Calculated properties

At the r²SCAN+rVV10 level, the reaction NH2* + aniline → NHPh* + NH3 (surface group's replacement) on AlN(10-10) with NH2 and H coadsorbed on all surface Al and N sites, respectively (one per site) (0.93 nm² cell) shows a d(Al–N) of the new bond in the product of 1.85 angstrom.
At the r²SCAN+rVV10 level, the reaction N-AlMe2* + NH3 + NH3 → N-AlMe(NH2)* + CH4 + NH3 (co-reactant's ligand exchange; following N-H* + AlMe3 → N-AlMe2* + CH4; the grafted Al is bonded to one N and two NH2 of the surface) on β-Si3N4(0001) bearing 6.0 NH2 groups and 6.0 NH groups per nm² (1.50 nm² cell) (remark: other bonds change too) shows a d(Al-N) of the new bond, product of 1.77 angstrom.